Computed values

Crystal  Symmetry  Case  Functional  Remark  Surface energy per unit area [J/m2]
AgCu3Pd2  P4/mmm  (101) facet, 5.7 Å thin film  r2SCAN  -  1.65
Bi2SbTe  R-3m  (10-10) facet, 8.0 Å thin film  HISS  doubtful: it includes the strain energy of another functional's geometry  0.27
Pd6SnTe2  I4mm  (100) surface, 8.0 Å film  HSE12s  doubtful: it includes the strain energy of another functional's geometry  0.86
Be2GeP4Sn  I-4  (100) facet, 7.9 Å thin film  HSE06  doubtful: it includes the strain energy of another functional's geometry  1.20
AgLuTe2  P-3m1  (11-20) facet, 10.6 Å thin film  HSE12s  doubtful: it includes the strain energy of another functional's geometry  0.52
Hf4CN  I41md  (110) surface, 5.3 Å film  optB88-vdW  doubtful: it includes the strain energy of another functional's geometry  2.58
SrAg4Ge2  Cmmm  (100) surface, 6.6 Å film  HISS  doubtful: it includes the strain energy of another functional's geometry  0.96
Fe5WSi4  P4/mmm  (110) surface, 5.8 Å film  HSE06  doubtful: it includes the strain energy of another functional's geometry  2.79
GeHfO8Ti2  Immm  (001) facet, 9.8 Å thin film  LDA+U  doubtful: it includes the strain energy of another functional's geometry  1.23
GeScSm  I4/mmm  (100) facet, 4.3 Å thin film  MACE-MPA-0 (machine-learned potential)  -  0.97
NbNiB2  Pnma  (001) surface, 12.2 Å film  vdW-DF3-opt2  doubtful: it includes the strain energy of another functional's geometry  3.31
Au4In3Sb3  P3m1  (11-20) surface, 9.1 Å film  HSE06  doubtful: it includes the strain energy of another functional's geometry  0.49
RuTa4W  P4/mmm  (110) facet, 9.0 Å thin film  PET-OMat-S (machine-learned potential)  -  2.57
Pd8ZnIn2  C2/m  (110) surface, 3.9 Å film  r2SCAN  -  1.58
STi3  Cmcm  (110) facet, 9.4 Å thin film  HSE12  doubtful: it includes the strain energy of another functional's geometry  2.28
Ag3Al2Zn3  C2/m  (010) facet, 11.4 Å thin film  r2SCAN  -  0.80
Ag4Al3  R-3m  (11-20) facet, 5.8 Å thin film  PET-OMat-S (machine-learned potential)  -  0.86
MoN2W2Zr  P4mm  (110) facet, 8.5 Å thin film  PET-MAD-S 1.6 (machine-learned potential)  -  1.91
AgCaPdSi2  I-4m2  (100) facet, 8.4 Å thin film  LDA  doubtful: it includes the strain energy of another functional's geometry  1.38
Al2Cu4Zr3  C2/m  (001) facet, 14.1 Å thin film  r2SCAN  -  1.49
BiMoO4  Pnc2  (010) facet, 5.4 Å thin film  r2SCAN  -  0.46
NiPt8  I4/mmm  (100) facet, 8.2 Å thin film  PBEsol  -  2.44
Ag4O5Te  I4/m  (001) facet, 7.8 Å thin film  PBEsol  -  0.66
Pd2Si2Zr  Cmc21  (010) facet, 5.6 Å thin film  HSE12s  doubtful: it includes the strain energy of another functional's geometry  1.91